Calculated properties

1. PbCd₃S₄ (space group Cc): PET-OMAD-S+D3(BJ) (machine-learned potential) bulk modulus B0 42 GPa
2. Nb₇Mn (space group I4/mmm): HSEsol bulk modulus B0 195 GPa
3. MnIr3Al2 (space group P-3m1): PBEsol bulk modulus B0 250 GPa
4. Pt₇Ni (space group I4/mmm): SevenNet-l3i5 (machine-learned potential) (remark: not the ground state) bulk modulus B0 248 GPa
5. W₇Ni (space group I4/mmm): EAM (force field) bulk modulus B0 264 GPa
6. Nb₃WAl₂C₂ (space group P3m1): PET-OMat-S (machine-learned potential) bulk modulus B0 172 GPa
7. TaPd₇ (space group Fm3̄m): EAM (force field) bulk modulus B0 169 GPa
8. Sc₂Co₃Al (space group P6₃/mmc), lattice fixed to that of Sc₂Co₃In: r2SCAN bulk modulus B0 83 GPa
9. KNaCu₂S₂ (space group Pmma), Cm ordered phase, 57% dissimilar pairs: PET-OMat-S (machine-learned potential) bulk modulus B0 46 GPa
10. TiNbMoCo (space group Imm2): r2SCAN bulk modulus B0 197 GPa
11. CuHfN₂ (space group I4₁/amd): PET-MAD-S 1.6 (machine-learned potential) bulk modulus B0 202 GPa
12. TiV₃Mo₈ (space group P4̄m2): PET-OMat-S (machine-learned potential) bulk modulus B0 194 GPa
13. Fe₇GaN₂ (space group P4/mmm): PET-OMat-S (machine-learned potential) bulk modulus B0 139 GPa
14. Ca₂Ag₂GaSn₃ (space group Cm), under 0.5 GPa: r2SCAN bulk modulus B0 58 GPa
15. HfTiSe2Te2 (space group Cm): rVV10 bulk modulus B0 32 GPa
16. WGa12 (space group Im-3): PBEsol bulk modulus B0 83 GPa